Simulation summary

Task: estimate the r2SCAN+rVV10 result for CsKSn2I6 (space group Cm).
Answer: formation energy -1.0 eV/atom

Task: estimate the r2SCAN+U+rVV10 result for CoMo(OH)6 (space group P1).
Answer: formation energy -1.3 eV/atom

Q: What does r2SCAN meta-GGA give for YAsTe (space group Pnma, orthorhombic)?
A: The formation energy is -1.4 eV/atom.

Task: estimate the r2SCAN meta-GGA result for LiClO4·H2O (space group C2/c, monoclinic).
Answer: formation energy -0.8 eV/atom
As measured, LiClO4(H2O) (phase not stated) has a formation enthalpy of -697.1 kJ/mol (298 K).

Q: What does r2SCAN meta-GGA give for strontium digermanide (SrGe2) (space group P6/mmm, hexagonal)?
A: The formation energy is -0.5 eV/atom.

Task: estimate the r2SCAN+U result for manganese dioxide (MnO2) (space group Pnma, orthorhombic).
Answer: formation energy -1.8 eV/atom
In the lab, MnO2 (phase not stated) shows a formation enthalpy of -1.797 eV/atom (298 K).

Q: What does r2SCAN+rVV10 give for K6Po2Te (space group I4/mmm, tetragonal) (no spin)?
A: The formation energy is -1.1 eV/atom.

Q: What does DFT (PBE) give for sodium ferrite (NaFeO2) (space group P3121, trigonal)?
A: The formation energy is -1.5 eV/atom.
In the lab, Na2Fe2O4 (phase not stated) shows a formation enthalpy of -1330.5 kJ/mol (298 K).

Q: What does r2SCAN meta-GGA give for FeMn3Se5 (space group I-4m2, tetragonal)?
A: The formation energy is -0.7 eV/atom.

Task: estimate the r2SCAN meta-GGA result for Zr6Rh2Pd (space group I4/mcm).
Answer: formation energy -0.5 eV/atom

Task: estimate the r2SCAN meta-GGA result for Fe3ScO6 (space group Pna21).
Answer: formation energy -2.2 eV/atom

Q: What does r2SCAN meta-GGA give for PbPtPu (space group F-43m, cubic)?
A: The formation energy is -0.7 eV/atom.